DFT results

zero-bias (short-circuit) wurtzite GaN(0001) capacitor with two LaO-terminated LaNiO3(001) contacts, 8 cation planes thick, cubic perovskite LaNiO3 strained to fit the film, single domain, at the interface that the polarization points away from
functional: r²SCAN+rVV10
remark: not checked against measurements; an electrode reconstructed; an interface reacted
areal density of contacts from the film's Ga to the electrode's La: 20.5 per nm²
shortest length of contacts from the film's Ga to the electrode's La: 3.31 Å
mean length of contacts from the film's Ga to the electrode's La: 3.61 Å